Computed values

| compound | space group | system | functional | remark | specific surface energy [J/m²] |
|---|---|---|---|---|---|
| Ti₅Te₄ (1 0 1) surface | I4/m | 3.4 Å film | HSE06 | doubtful: it includes the strain energy of another functional's geometry | 0.99 |